Relaxed structures from a DFT study of B on P's site in InAlP2 (P-4m2)

They can include metastable forms and reference structures, such as a clean host or a free molecule. Learned potentials proposed many of the starting structures, and made any amorphous part.

A periodic cell (Al24BIn24P47, charge +4), relaxed in r2SCAN with forces of up to 0.16 eV/Å left:
96
Lattice="0 8.0328 11.3876 8.0328 -12.0491 0 8.0328 12.0491 0" pbc="T T T"
In 8.046 -8.321 0.039
In 4.074 -4.045 0.004
In 12.011 -4.046 0.002
In 8.042 -0.041 0.012
In 8.042 4.022 0.022
In 8.042 -11.392 0.07
P 8.044 -6.206 1.513
P 8.042 -2.076 1.531
P 4.09 -2.015 1.507
P 11.991 -2.016 1.506
P 4.11 1.998 1.494
P 8.041 1.995 1.548
P 11.971 1.995 1.502
P 4.018 6.006 1.545
P 12.064 6.007 1.547
P 8.039 6.055 1.59
P 8.036 10.317 1.609
Al 6.044 -6.04 2.806
Al 10.038 -6.041 2.809
Al 6.058 -2.06 2.838
Al 10.021 -2.06 2.837
Al 6.005 6.017 2.849
Al 10.072 6.016 2.848
Al 5.906 9.936 2.782
Al 10.171 9.934 2.78
Al 6.068 2.035 2.858
Al 10.008 2.032 2.862
Al 2.367 2.073 2.986
Al 13.701 2.069 3.006
B 8.041 11.613 3.025
P 6.342 12.038 3.933
P 9.738 12.046 3.925
P 6.054 -4.055 4.126
P 10.033 -4.054 4.125
P 6.02 -0.013 4.104
P 10.061 -0.015 4.106
P 6.032 8.02 4.139
P 10.052 8.02 4.138
P 2.002 4.024 4.16
P 6.036 4.024 4.155
P 10.048 4.024 4.157
P 14.086 4.031 4.162
In 8.043 -4.018 5.689
In 8.04 -0.015 5.701
In 0.011 4.025 5.729
In 4.05 4.044 5.722
In 8.042 4.021 5.707
In 12.036 4.048 5.716
In 4.003 7.993 5.665
In 8.042 8.012 5.677
In 12.082 7.992 5.662
In 4.258 -0.027 5.887
In 11.818 -0.025 5.893
In 8.045 12.082 5.96
P 8.042 -6.012 7.247
P 8.042 -2.021 7.238
P 8.042 1.996 7.228
P 8.041 6.028 7.236
P 4.013 2.031 7.273
P 12.068 2.038 7.274
P 4.003 6.041 7.275
P 12.082 6.038 7.273
P 4.051 9.968 7.257
P 8.044 9.98 7.273
P 12.033 9.968 7.251
P 8.043 14.136 7.336
Al 6.031 -2.025 8.541
Al 10.051 -2.032 8.542
Al 6.04 6.019 8.537
Al 10.041 6.018 8.534
Al 6.07 1.992 8.566
Al 10.011 1.992 8.564
Al 1.982 6.064 8.568
Al 14.099 6.067 8.565
Al 6.042 10.029 8.578
Al 10.042 10.029 8.578
Al 6.02 14.063 8.602
Al 10.061 14.062 8.607
P 6.052 -0.035 9.841
P 10.036 -0.036 9.837
P 6.048 4.002 9.824
P 10.037 4.002 9.824
P 6.047 8.017 9.838
P 10.036 8.018 9.836
P 6.043 12.045 9.848
P 2.057 4.055 9.86
P 14.027 4.058 9.855
P 1.962 8.06 9.897
P 14.117 8.067 9.895
P 10.045 12.044 9.853
In 4.026 8.01 11.34
In 12.055 8.01 11.343
In 8.04 15.939 11.286
In 8.043 3.907 11.385
In 4.015 12.071 11.357
In 12.074 12.069 11.363

A periodic cell (Al24BIn24P47, charge -1, atomic moments summing to 0.6 μB), relaxed in r2SCAN:
96
Lattice="0 8.0328 11.3876 8.0328 -12.0491 0 8.0328 12.0491 0" pbc="T T T"
In 8.032 -4.094 0.015
In 4.015 -4.015 0.012
In 12.05 -4.014 0.012
In 3.997 0.032 0.011
In 8.034 -0.008 0.006
In 12.072 0.031 0.011
In 3.994 3.988 0.006
In 12.066 3.988 0.006
In 8.034 8.113 0.01
In 8.031 -11.75 0.096
In 8.031 -8.326 0.093
P 8.032 -6.141 1.538
P 8.032 -2.043 1.545
P 4.011 6.016 1.549
P 8.029 6.057 1.54
P 8.032 10.156 1.537
P 4.013 -1.999 1.551
P 12.05 -1.999 1.552
P 3.976 2.011 1.588
P 8.031 2.011 1.557
P 12.086 2.01 1.586
P 12.049 6.015 1.551
B 8.033 -10.04 1.675
Al 6.02 -2.015 2.849
Al 10.041 -2.014 2.849
Al 1.822 2.011 2.756
Al 6.001 2.011 2.841
Al 10.059 2.01 2.84
Al 14.239 2.012 2.753
Al 6.019 6.029 2.845
Al 10.038 6.03 2.845
Al 6.031 -6.054 2.852
Al 10.03 -6.054 2.854
Al 6.032 10.071 2.851
Al 10.029 10.07 2.852
P 6.029 -4.03 4.137
P 10.037 -4.028 4.138
P 2.008 0.02 4.137
P 6.025 -0.001 4.14
P 10.041 -0.001 4.14
P 14.058 0.02 4.137
P 2.01 4 4.146
P 6.024 4.021 4.146
P 10.043 4.02 4.146
P 14.056 3.997 4.142
P 6.031 8.042 4.134
P 10.036 8.042 4.136
In 8.032 -8.024 5.683
In 8.033 -4.012 5.7
In 4 0.007 5.684
In 8.033 -0.003 5.695
In 12.066 0.008 5.683
In 4.002 4.014 5.695
In 8.032 4.014 5.696
In 12.063 4.012 5.697
In 4.019 8.03 5.689
In 8.032 8.033 5.697
In 12.047 8.031 5.691
In 8.032 12.047 5.678
P 8.032 -2.005 7.248
P 4.023 10.042 7.234
P 8.031 10.042 7.246
P 12.038 10.042 7.236
P 8.03 14.058 7.244
P 8.032 -6.022 7.251
P 4.019 2.004 7.257
P 8.03 2.005 7.25
P 12.042 2.004 7.258
P 4.013 6.029 7.254
P 8.032 6.022 7.252
P 12.051 6.028 7.255
Al 6.008 -2.01 8.542
Al 10.053 -2.007 8.542
Al 6.023 10.039 8.544
Al 10.036 10.039 8.545
Al 6.025 14.059 8.548
Al 10.034 14.06 8.547
Al 6.027 1.988 8.559
Al 10.031 1.99 8.559
Al 1.998 6.048 8.56
Al 6.022 6.024 8.553
Al 10.04 6.025 8.554
Al 14.063 6.046 8.559
P 2.009 4.027 9.841
P 6.026 4.007 9.844
P 10.039 4.008 9.845
P 14.059 4.027 9.842
P 6.018 8.032 9.848
P 10.05 8.032 9.848
P 6.015 12.048 9.842
P 10.047 12.049 9.842
P 6.053 -0.019 9.852
P 10.011 -0.016 9.853
P 14.087 8.05 9.855
P 1.981 8.054 9.855
In 8.03 12.058 11.386

A periodic cell (Al24BIn24P47, charge +1, atomic moments summing to 0.5 μB), relaxed in r2SCAN:
96
Lattice="0 8.0328 11.3876 8.0328 -12.0491 0 8.0328 12.0491 0" pbc="T T T"
In 4.015 -4.019 0.018
In 12.047 -4.014 0.017
In 12.035 0.013 0.007
In 12.04 4.001 0.01
In 8.037 -11.872 0.087
In 8.054 -8.2 0.085
P 8.032 -2.046 1.548
P 4.018 6.016 1.55
P 8.028 6.055 1.547
P 8.032 -6.108 1.575
P 4.016 -2.002 1.552
P 12.043 -2.002 1.556
P 4.016 2.011 1.555
P 8.03 2.008 1.55
P 12.043 2.006 1.571
P 12.043 6.014 1.555
P 8.025 10.117 1.568
B 8.004 -10.045 1.705
Al 1.921 2.018 2.709
Al 14.144 2.003 2.734
Al 6.02 -2.019 2.844
Al 10.036 -2.02 2.848
Al 6.02 2.013 2.843
Al 10.035 2.006 2.849
Al 6.02 6.034 2.845
Al 10.034 6.031 2.847
Al 6.006 -6.053 2.864
Al 10.053 -6.045 2.859
Al 6.007 10.064 2.862
Al 10.046 10.064 2.853
P 6.022 -4.028 4.139
P 10.04 -4.028 4.144
P 1.992 0.034 4.113
P 6.022 -0.001 4.133
P 10.031 -0.006 4.141
P 14.054 0.024 4.133
P 2 3.989 4.128
P 6.024 4.021 4.147
P 10.033 4.019 4.149
P 14.057 3.99 4.139
P 6.027 8.038 4.143
P 10.036 8.04 4.14
In 8.031 -8.034 5.683
In 8.029 -4.019 5.688
In 4.007 0.02 5.673
In 8.025 -0.007 5.691
In 12.046 0.009 5.684
In 4.012 4.002 5.694
In 8.029 4.012 5.702
In 12.048 4.007 5.694
In 4.016 8.028 5.691
In 8.032 8.033 5.694
In 12.045 8.031 5.688
In 8.028 12.063 5.676
P 8.028 -2.013 7.242
P 8.03 6.019 7.25
P 4.013 10.041 7.238
P 8.032 10.048 7.233
P 12.045 10.046 7.228
P 8.034 14.064 7.246
P 8.031 -6.021 7.252
P 4.024 1.996 7.263
P 8.031 1.995 7.257
P 12.04 2.004 7.26
P 4.005 6.024 7.255
P 12.057 6.029 7.256
Al 6.016 -2.004 8.537
Al 10.043 -2.01 8.537
Al 6.022 6.017 8.545
Al 10.038 6.023 8.544
Al 6.024 10.042 8.531
Al 10.037 10.045 8.532
Al 6.027 14.06 8.541
Al 10.035 14.058 8.548
Al 6.038 1.994 8.565
Al 10.031 1.998 8.555
Al 1.993 6.032 8.559
Al 14.066 6.033 8.558
P 2.013 4.024 9.846
P 6.022 4.002 9.848
P 10.044 4.005 9.845
P 14.05 4.025 9.845
P 6.03 8.031 9.829
P 10.039 8.033 9.831
P 10.043 12.047 9.836
P 6.031 12.051 9.83
P 6.047 -0.032 9.884
P 10.028 -0.024 9.867
P 1.99 8.058 9.871
P 14.071 8.063 9.874
In 8.034 3.962 11.381
In 4.029 8.041 11.386
In 8.033 8.018 11.386
In 4.032 12.042 11.382
In 8.034 12.059 11.383
In 8.029 16.116 11.376

A periodic cell (Al24BIn24P47, charge +3, atomic moments summing to 0.5 μB), relaxed in r2SCAN:
96
Lattice="0 8.0328 11.3876 8.0328 -12.0491 0 8.0328 12.0491 0" pbc="T T T"
In 8.039 -11.465 0.049
In 8.043 -0.056 0.016
In 8.04 4.008 0.016
In 8.04 -8.388 0.057
P 8.043 -6.233 1.507
P 8.045 -2.095 1.528
P 4.085 -2.014 1.513
P 12.006 -2.011 1.512
P 4.112 2.003 1.49
P 8.042 1.98 1.547
P 11.977 2.002 1.498
P 4.025 6.007 1.542
P 12.062 6.006 1.541
P 8.042 6.033 1.577
P 8.046 10.421 1.61
Al 6.045 -6.036 2.803
Al 10.04 -6.041 2.804
Al 6.06 -2.043 2.841
Al 10.028 -2.044 2.84
Al 6.018 6.012 2.845
Al 10.066 6.009 2.842
Al 5.934 9.971 2.782
Al 10.157 9.964 2.783
Al 6.07 2.013 2.859
Al 10.011 2.008 2.861
Al 2.373 2.063 2.991
Al 13.728 2.065 2.987
B 8.058 11.652 3.136
P 6.284 12.054 4.006
P 9.823 12.056 4.014
P 10.04 -4.052 4.12
P 6.047 -4.048 4.12
P 6.007 -0.016 4.122
P 10.086 -0.019 4.124
P 6.034 4.013 4.149
P 10.054 4.011 4.148
P 6.037 8.03 4.121
P 10.05 8.026 4.123
P 2.011 4.024 4.154
P 14.082 4.033 4.152
In 8.042 -4.018 5.68
In 8.047 -0.018 5.689
In 0.012 4.025 5.717
In 4.056 4.017 5.729
In 8.044 4.005 5.698
In 12.037 4.02 5.717
In 4.013 7.991 5.664
In 8.042 8.006 5.668
In 12.076 7.987 5.664
In 4.072 -0.048 5.765
In 12.024 -0.049 5.77
In 8.04 12.071 5.985
P 8.044 -6.014 7.241
P 8.042 -2.021 7.229
P 8.042 1.988 7.226
P 8.04 6.015 7.229
P 4.047 9.976 7.24
P 12.027 9.977 7.232
P 4.006 1.991 7.256
P 12.075 2.002 7.255
P 4.01 6.027 7.266
P 12.082 6.021 7.266
P 8.036 9.96 7.286
P 8.04 14.141 7.336
Al 6.02 -2.016 8.517
Al 10.057 -2.019 8.525
Al 6.057 1.972 8.549
Al 10.025 1.972 8.545
Al 6.04 6.01 8.537
Al 10.042 6.008 8.531
Al 1.99 6.053 8.564
Al 14.097 6.052 8.565
Al 6.021 10.015 8.575
Al 10.049 10.016 8.571
Al 6.014 14.071 8.602
Al 10.065 14.067 8.602
P 6.058 -0.042 9.839
P 10.022 -0.039 9.841
P 6.049 3.988 9.817
P 10.042 3.989 9.813
P 6.046 8.008 9.844
P 10.037 8.007 9.836
P 6.043 12.04 9.842
P 10.038 12.038 9.842
P 2.043 4.052 9.868
P 14.054 4.055 9.875
P 1.974 8.064 9.868
P 14.103 8.07 9.861
In 4.018 8.01 11.342
In 12.061 8.013 11.339
In 4.011 12.072 11.348
In 12.067 12.069 11.349
In 8.047 3.882 11.38
In 4.07 3.99 11.384
In 12.021 3.993 11.384
In 8.055 16.019 11.376

A periodic cell (Al12BIn12P23, charge +1, atomic moments summing to 0.6 μB), relaxed in r2SCAN with forces of up to 0.18 eV/Å left:
48
Lattice="-4.0164 -8.0328 -5.6938 4.0164 -8.0328 5.6938 -8.0328 4.0164 5.6938" pbc="T T T"
Al -2.015 -10.055 -2.835
Al -5.995 -6.025 -2.814
P -2.026 -12.071 -1.52
P -6.064 -8.029 -1.508
P -2.086 -8.04 -1.541
P -6.042 -4.023 -1.514
P -2.072 -3.992 -1.54
In 0.004 -15.912 0.041
In 0.017 -12.205 0.047
In -4.029 -12.059 0.039
In -0.013 -8.055 0.012
In -8.051 -4.047 0.011
In -0.02 -3.98 0.022
In -4.078 -8.03 0.058
In -4.066 -4.018 0.061
B -0.422 -14.073 1.436
P -8.017 -2.003 1.527
P -0.017 -10.105 1.56
P -4.018 -10.049 1.578
P -8.052 -6.03 1.58
P -4.035 -6.026 1.598
P -0.027 -6.02 1.559
P -4.027 -2.001 1.586
P -0.022 -1.941 1.581
Al -2.019 -10.062 2.879
Al -6.03 -10.044 2.855
Al -6.051 -6.035 2.878
Al -2.021 -6.02 2.875
Al 1.987 -6.033 2.853
Al -6.023 -2.003 2.885
Al -2.026 -1.992 2.893
Al -9.803 -1.997 3.017
P -1.993 -8.038 4.145
P -6.044 -12.039 4.167
P -6.039 -8.051 4.168
P 1.986 -8.029 4.168
P -6.049 -4.02 4.154
P -2.009 -4.012 4.161
P -6.059 0.008 4.161
In -4.004 -8.005 5.681
In -0.014 -8.027 5.733
In -4.024 -4.007 5.707
In -4.052 -0.01 5.73
P -4.019 -6.019 7.249
P -0.009 -6.024 7.281
P -4.034 -2.015 7.27
Al -6.023 -6.008 8.532
Al -2.03 -6.018 8.57

A periodic cell (Al12BIn12P23, charge +1, atomic moments summing to 0.6 μB), relaxed in r2SCAN with forces of up to 0.12 eV/Å left:
48
Lattice="-4.0164 -8.0328 -5.6938 4.0164 -8.0328 5.6938 -8.0328 4.0164 5.6938" pbc="T T T"
Al -6.032 -6.06 -2.849
P -2.035 -12.098 -1.561
P -2.063 -8.083 -1.553
P -2.053 -4.028 -1.551
P -6.053 -8.06 -1.535
P -6.037 -4.059 -1.545
In -0.004 -15.946 -0.006
In -0.003 -12.241 -0.004
In -4.069 -8.061 0.032
In 0.001 -8.104 0.002
In -8.046 -4.085 -0.015
In -4.064 -4.059 0.035
In 0.004 -4.006 0.005
B -0.53 -14.099 1.327
P -0.01 -10.157 1.538
P -4.012 -10.082 1.548
P -0.028 -6.056 1.529
P -7.982 -2.039 1.503
P -8.041 -6.062 1.556
P -4.032 -6.062 1.573
P -4.004 -2.036 1.553
P -0.011 -1.963 1.551
Al -6.023 -10.079 2.827
Al -10.039 -6.067 2.826
Al -2.019 -6.057 2.849
Al 1.985 -6.064 2.82
Al -2.015 -10.095 2.851
Al -6.045 -6.067 2.858
Al -5.992 -2.041 2.857
Al -2.011 -2.023 2.866
Al -9.669 -2.038 3.082
P -6.041 -12.071 4.141
P -6.039 -8.087 4.14
P -2.001 -8.074 4.122
P 1.983 -8.061 4.128
P -6.04 -4.053 4.135
P -2.014 -4.046 4.13
P -6.041 -0.028 4.133
In -0.014 -8.063 5.696
In -4.014 -8.036 5.659
In -0.02 -4.054 5.695
In -4.02 -4.04 5.686
In -4.039 -0.042 5.705
P -4.018 -6.054 7.229
P -0.03 -6.057 7.237
P -4.029 -2.047 7.246
Al -2.029 -6.051 8.546
Al -6.018 -6.049 8.508

A periodic cell (Al12BIn12P23, charge +4), relaxed in HSE06 with forces of up to 0.11 eV/Å left:
48
Lattice="-4.0164 -8.0328 -5.6938 4.0164 -8.0328 5.6938 -8.0328 4.0164 5.6938" pbc="T T T"
Al -6.351 -5.898 -2.807
B -4.017 -8.424 -2.675
P -5.733 -7.971 -1.806
P -2.306 -7.988 -1.803
P -1.97 -12.028 -1.577
P -5.998 -3.956 -1.601
P -2.012 -3.935 -1.563
In -4.009 -11.959 -0.098
In -8.051 -3.959 -0.08
In -0.024 -15.402 0.028
In 0.015 -12.315 0.029
In -4.034 -3.993 -0.018
In -4.015 -7.942 0.227
P -7.951 -1.942 1.439
P -4.063 -1.948 1.448
P 0.018 -10.202 1.548
P -3.999 -10.044 1.527
P -7.926 -5.951 1.461
P -0.008 -5.96 1.535
P -4.026 -5.9 1.603
P 0.02 -1.664 1.579
Al -2.122 -2.049 2.735
Al -5.985 -9.995 2.844
Al -1.999 -9.984 2.806
Al -9.881 -6.078 2.765
Al -6.003 -1.952 2.806
Al -6.031 -6.009 2.891
Al -2.01 -5.972 2.851
Al -9.703 -1.895 2.925
P -6.043 -8.019 4.145
P -2.002 -7.987 4.081
P -6.077 -3.956 4.101
P -2.017 -3.958 4.1
P -5.92 0.103 4.064
P -6.083 -11.954 4.179
P 2.041 -7.962 4.155
In -7.954 -0.089 5.54
In -0.01 -7.969 5.614
In -4.003 -7.938 5.617
In -4.021 -3.984 5.639
In -4.133 -0.007 5.821
In -7.808 -4.082 5.886
P -0.108 -5.941 7.134
P -4.027 -5.971 7.188
P -3.978 -2.025 7.23
Al -5.973 -5.938 8.518
Al -2.072 -5.877 8.514
Al -6.006 -1.977 8.521

A periodic cell (Al12BIn12P23, charge +1, net moment 1 μB), relaxed in HSE06 with forces of up to 0.10 eV/Å left:
48
Lattice="-4.0164 -8.0328 -5.6938 4.0164 -8.0328 5.6938 -8.0328 4.0164 5.6938" pbc="T T T"
B -4.022 -6.028 -3.953
Al -5.909 -5.991 -2.802
Al -2.101 -6.002 -2.813
P -2.021 -12.059 -1.571
P -6.023 -8.003 -1.529
P -2.032 -8.025 -1.526
P -6.015 -3.997 -1.502
P -2.019 -3.988 -1.527
In -4.007 -12.052 0.009
In -8.043 -8.009 0.019
In -4.024 -8.03 0.036
In -8.044 -3.99 0.032
In -4.014 -3.979 0.05
P 0.019 -10.184 1.546
P -3.983 -10.045 1.548
P -0.013 -6.01 1.522
P -0.003 -1.834 1.542
P -8.032 -6.006 1.559
P -4.017 -6.012 1.561
P -8.097 -1.988 1.574
P -4.037 -1.973 1.58
Al -5.995 -10.033 2.815
Al -1.995 -10.054 2.872
Al -10.029 -5.986 2.855
Al -6.026 -6.019 2.856
Al -2.01 -6.013 2.854
Al -6.058 -1.994 2.868
Al -2.018 -1.96 2.865
P -6.007 -12.013 4.141
P -6 -8.052 4.142
P -1.981 -8.027 4.146
P 2 -8.006 4.132
P -6.025 -4.014 4.15
P -1.986 -3.992 4.132
P -6.024 0.029 4.141
In -8.025 -8.245 5.633
In -8.025 -11.769 5.65
In -3.994 -8.032 5.701
In 0.013 -8.005 5.72
In -8.026 -4.058 5.688
In -3.996 -3.997 5.684
In -8.02 0.078 5.696
P -3.979 -6.008 7.228
P -4.007 -1.995 7.232
P 0.075 -6.003 7.267
Al -5.976 -6.028 8.542
Al -1.974 -5.999 8.542
Al -6.035 -2.004 8.501

A periodic cell (Al12BIn12P23), relaxed in HSE06 with forces of up to 0.12 eV/Å left:
48
Lattice="-4.0164 -8.0328 -5.6938 4.0164 -8.0328 5.6938 -8.0328 4.0164 5.6938" pbc="T T T"
B -4.022 -6.011 -3.913
Al -5.906 -5.997 -2.886
Al -2.133 -6.003 -2.889
Al -1.996 -10.002 -2.829
P -2.022 -12.059 -1.564
P -6.029 -7.999 -1.535
P -2.008 -8.014 -1.533
P -6.037 -4.012 -1.521
P -2.016 -4.001 -1.525
In -0.003 -8.097 -0.004
In -8.034 -8.012 0.009
In -4.019 -8.027 0.003
In -8.04 -3.975 0.023
In -4.027 -3.987 0.019
In -0.005 -3.926 -0.001
P 0.011 -10.2 1.547
P -3.994 -10.039 1.538
P -0.016 -6.013 1.512
P 0.001 -1.823 1.548
P -8.039 -6.003 1.554
P -4.028 -6.016 1.551
P -8.065 -1.987 1.593
P -4.026 -1.979 1.565
Al -5.997 -10.034 2.829
Al -2.017 -6.017 2.842
Al 1.986 -6.019 2.815
Al -2.005 -10.062 2.868
Al -6.035 -6.017 2.857
Al -6.044 -1.989 2.861
Al -2.015 -1.958 2.865
P -6.017 -8.046 4.147
P -1.997 -8.028 4.138
P 1.988 -8.002 4.138
P -1.993 -3.998 4.129
P -6.027 -12.013 4.154
P -6.022 -4.011 4.157
P -6.029 0.028 4.157
In -8.041 -11.731 5.678
In -8.036 -8.311 5.667
In -4.005 -8.045 5.704
In -0.006 -7.994 5.719
In -4 -3.999 5.692
In 0.001 -4.027 5.703
P -4.011 -6.013 7.234
P -4.012 -1.995 7.243
P 0.022 -6.001 7.281
Al -2.009 -5.999 8.548
Al -6.001 -6.033 8.562

A periodic cell (Al12BIn12P23, charge -1, net moment 1 μB), relaxed in HSE06:
48
Lattice="-4.0164 -8.0328 -5.6938 4.0164 -8.0328 5.6938 -8.0328 4.0164 5.6938" pbc="T T T"
Al -5.844 -6.006 -2.945
Al -2.196 -6.031 -2.948
Al -2.015 -10.042 -2.832
P -6.025 -8.008 -1.56
P -2.013 -8.027 -1.56
P -6.034 -4.025 -1.553
P -2.017 -4.031 -1.555
P -1.998 -12.068 -1.544
In -0.016 -8.082 -0.011
In -8.026 -8.026 -0.012
In -4.018 -8.043 -0.015
In -8.039 -4.001 -0.006
In -4.025 -3.999 -0.009
In -0.014 -3.971 -0.011
In 0.004 -15.784 0.088
In -0.013 -12.325 0.085
P 0.008 -10.13 1.535
P -4.006 -10.044 1.542
P -8.044 -6.023 1.545
P -4.031 -6.026 1.54
P -0.013 -6.027 1.522
P -0.002 -1.92 1.534
P -8.08 -2.012 1.57
P -4.027 -1.999 1.555
B -0.004 -14.06 1.66
Al -6.013 -10.046 2.843
Al -2.02 -6.028 2.837
Al 1.99 -6.031 2.839
Al -6.055 -2.008 2.838
Al -1.995 -10.055 2.856
Al 2.011 -10.047 2.869
Al -6.04 -6.043 2.852
Al -2.005 -1.982 2.852
P -2.007 -8.032 4.143
P -6.028 -4.025 4.142
P -2.004 -4.013 4.132
P -6.03 0.004 4.141
P -6.051 -12.037 4.155
P -6.049 -8.053 4.158
P 2.019 -8.021 4.155
In -4.027 -8.054 5.696
In 0.006 -8.007 5.704
In -4.013 -4.019 5.691
In 0.006 -4.036 5.696
P -4.015 -6.027 7.241
P -4.019 -2.006 7.234
P 0.031 -6.015 7.273
Al -1.999 -6.01 8.542

A periodic cell (Al12BIn12P23, charge -2), relaxed in HSE06:
48
Lattice="-4.0164 -8.0328 -5.6938 4.0164 -8.0328 5.6938 -8.0328 4.0164 5.6938" pbc="T T T"
In -4.01 -7.788 -5.488
Al -5.782 -6.021 -3.003
Al -2.245 -6.027 -3.004
Al -2.021 -10.058 -2.833
P -6.016 -8.015 -1.58
P -2.007 -8.017 -1.582
P -6.026 -4.032 -1.578
P -2.011 -4.035 -1.582
P -1.954 -12.054 -1.524
In -3.98 -12.071 -0.002
In -4.009 -8.051 -0.03
In -0.017 -8.054 -0.015
In -8.011 -8.027 -0.023
In -8.037 -3.999 -0.033
In -4.017 -4.002 -0.035
In -0.019 -3.995 -0.016
In 0.009 -12.295 0.205
P 0.013 -10.054 1.529
P -4.01 -10.043 1.548
P -8.039 -6.019 1.534
P -4.019 -6.025 1.528
P 0.007 -6.023 1.533
P -4.016 -2.006 1.543
P 0.004 -1.995 1.531
B 0.003 -14.057 1.576
P -8.079 -2.013 1.556
Al -1.979 -10.045 2.844
Al -6.031 -6.047 2.844
Al -2.007 -6.029 2.833
Al -6.049 -2.008 2.819
Al -1.987 -2.006 2.844
Al -6.019 -10.046 2.867
Al 1.998 -10.024 2.867
Al 2.006 -6.026 2.873
P -2.008 -8.03 4.147
P -6.023 -4.019 4.131
P -2 -4.023 4.144
P -6.025 -0.002 4.133
P -6.074 -12.051 4.166
P -6.069 -8.034 4.161
P 2.059 -8.029 4.174
In -4.039 -8.051 5.685
In 0.027 -8.006 5.689
In -4.014 -4.021 5.695
P -4.013 -6.03 7.241
P -4.017 -2.002 7.234
P 0.044 -6.022 7.27
Al -1.988 -6.005 8.54

A periodic cell (Al12BIn12P23, charge +2), relaxed in HSE06 with forces of up to 0.15 eV/Å left:
48
Lattice="-4.0164 -8.0328 -5.6938 4.0164 -8.0328 5.6938 -8.0328 4.0164 5.6938" pbc="T T T"
B -3.982 -7.013 -3.476
Al -2.087 -6.222 -2.771
Al -6.484 -5.827 -2.723
P -5.271 -7.763 -2.223
P -2.037 -12.148 -1.574
P -2.007 -4.133 -1.575
P -6.061 -3.913 -1.521
P -1.845 -8.194 -1.432
In -4.046 -11.982 -0.046
In -3.911 -7.981 -0.006
In -8.114 -3.975 0.008
In -3.988 -4.014 -0.015
In -0.097 -15.892 0.11
P 0.114 -2.078 1.435
P -4.066 -10.003 1.506
P 0.024 -6.069 1.543
P -3.995 -6.002 1.536
P -4.022 -2.002 1.523
P 0.003 -10.147 1.649
P -7.987 -5.994 1.558
P -8.087 -2.034 1.603
Al -1.923 -1.982 2.651
Al -2.089 -9.975 2.825
Al -5.967 -6.048 2.849
Al -1.992 -5.982 2.834
Al -6.025 -2.081 2.818
Al -6.031 -10.067 2.852
Al 2.043 -10.124 2.897
Al -10.019 -6.076 2.861
Al 1.999 -6.147 2.856
P -5.967 -8.066 4.139
P -2.047 -7.988 4.133
P -5.985 -4.056 4.144
P -1.985 -3.92 4.069
P -5.965 -0.025 4.052
P -6.122 -12.02 4.199
P 1.995 -8.107 4.178
In -8.033 -7.774 5.477
In -3.963 -4.046 5.629
In -8.001 -0.092 5.616
In -0.044 -8.056 5.662
In -3.996 -8.066 5.754
In -7.901 -4.111 5.781
In -4.371 -0.02 5.952
P -4.051 -6.02 7.225
P -0.173 -5.982 7.156
P -4.015 -2.091 7.25
Al -2.109 -5.963 8.566

A periodic cell (Al12BIn12P23, charge +3, net moment 1 μB), relaxed in HSE06 with forces of up to 0.11 eV/Å left:
48
Lattice="-4.0164 -8.0328 -5.6938 4.0164 -8.0328 5.6938 -8.0328 4.0164 5.6938" pbc="T T T"
Al -6.335 -5.895 -2.825
B -3.963 -8.379 -2.588
P -5.75 -7.946 -1.771
P -2.202 -7.989 -1.713
P -1.98 -12.04 -1.611
P -6.002 -3.954 -1.594
P -1.976 -3.91 -1.541
In -4.01 -11.961 -0.117
In -8.064 -3.973 -0.07
In -0.042 -15.435 0.022
In -0.017 -12.371 0.04
In -8.003 -8.05 0.013
In -4.017 -3.981 -0.026
In 0.029 -8.151 0.074
In -4.003 -7.949 0.243
P -7.949 -1.948 1.449
P 0.011 -10.232 1.522
P -4.002 -10.057 1.533
P -7.936 -5.979 1.452
P -0.024 -6.013 1.483
P -4.054 -1.938 1.46
P -4.025 -5.892 1.603
P 0.035 -1.572 1.58
Al -2.091 -2.015 2.732
Al -6.001 -9.999 2.841
Al -1.987 -9.991 2.8
Al -9.89 -6.075 2.755
Al -1.99 -5.972 2.835
Al -6.002 -1.952 2.827
Al -6.043 -5.999 2.887
Al -9.649 -1.887 3
P -6.071 -8.019 4.147
P -2.011 -7.99 4.085
P 2.043 -7.966 4.122
P -6.1 -3.963 4.117
P -2.028 -3.949 4.086
P -5.941 0.09 4.101
P -6.092 -11.965 4.167
In 0.003 -7.971 5.602
In -4.025 -7.945 5.618
In -4.044 -3.972 5.641
In -7.942 0.017 5.669
P -0.112 -5.942 7.129
P -4.025 -5.97 7.184
P -3.982 -2.001 7.216
Al -5.992 -5.945 8.495
Al -2.072 -5.91 8.525
Al -6.031 -1.988 8.474

A periodic cell (Al12BIn12P23, net moment 2 μB), relaxed in HSE06 with forces of up to 0.22 eV/Å left:
48
Lattice="-4.0164 -8.0328 -5.6938 4.0164 -8.0328 5.6938 -8.0328 4.0164 5.6938" pbc="T T T"
Al -2.014 -10.041 -2.851
Al -2.192 -6.022 -2.867
Al -5.828 -6.015 -2.849
P -1.988 -12.064 -1.554
P -6.018 -8.024 -1.551
P -2.036 -8.038 -1.559
P -2.028 -4.013 -1.558
P -6.011 -4.015 -1.537
In 0.012 -15.829 0.041
In 0.011 -12.28 0.039
In -4.02 -8.055 0.014
In -8.043 -4.004 -0.005
In -4.015 -3.994 0.022
P -3.992 -10.061 1.55
P 0.014 -10.125 1.523
P -8.041 -6.019 1.537
P -4.021 -6.029 1.544
P -0.005 -6.025 1.52
P -0.007 -1.925 1.522
B -0.011 -14.06 1.591
P -8.13 -2.009 1.563
P -4.039 -1.989 1.564
Al -6.006 -10.048 2.833
Al -6.036 -6.035 2.844
Al -2.009 -6.029 2.839
Al -6.074 -2.01 2.838
Al -2.006 -1.993 2.849
Al -1.982 -10.05 2.855
P -6.033 -12.046 4.138
P -6.034 -8.05 4.14
P -1.991 -8.034 4.148
P 2.03 -8.027 4.142
P -6.033 -4.021 4.134
P -1.993 -4.016 4.133
P -6.031 0.006 4.123
In -4.018 -8.052 5.686
In 0.024 -8.013 5.701
In -8.043 -4.053 5.674
In -4.008 -4.017 5.679
In 0.021 -4.036 5.69
In -8.036 0.038 5.677
In -4.023 0.004 5.686
P -3.988 -6.03 7.224
P -4.01 -2.009 7.228
P 0.101 -6.017 7.267
Al -6.002 -6.027 8.534
Al -1.968 -6.016 8.525
Al -6.03 -2.013 8.522
